Computed values

rev-vdW-DF2 run on adsorbed Ti(C₆H₆)₂ on the silicon-terminated (111) surface of C54-phase TiSi₂ already bearing 17.6 titanium adatoms per square nanometer, A = 1.82 nm² (remark: it may split as it lands) finished: minimum Ti-Ti bond length between adsorbate and surface = 2.81 Å, shortest C-Ti distance (adsorbate C, surface Ti) = 2.17 Å, shortest H-Ti distance (adsorbate H, surface Ti) = 1.92 Å, longest intra-adsorbate Ti-C bond length = 2.36 Å, d_max(C-C) within the adsorbate = 1.53 Å, longest intra-adsorbate C-H bond length = 1.19 Å
rev-vdW-DF2 run on TiI4 adsorbed on Al-terminated Al3Ti(110) precovered with 17.9 Ti per nm², 1.4 nm² cell (remark: the program warned about an electronic state; it may split as it lands) finished: minimum Ti-Ti bond length between adsorbate and surface = 2.52 Å, shortest I-Ti distance (adsorbate I, surface Ti) = 2.86 Å, longest intra-adsorbate Ti-I bond length = 3.33 Å
rev-vdW-DF2 run on Ti(CH₃) adsorbed on Ti₅Si₃(0001) exposing both Si and Ti atoms (remark: the program warned about an electronic state) finished: minimum Ti-Ti bond length between adsorbate and surface = 2.53 Å, shortest Ti-Si distance (adsorbate Ti, surface Si) = 2.58 Å, shortest C-Ti distance (adsorbate C, surface Ti) = 2.38 Å, titanium–carbon bond length in the adsorbate = 2.19 Å, carbon–hydrogen bond length in the adsorbate = 1.11 Å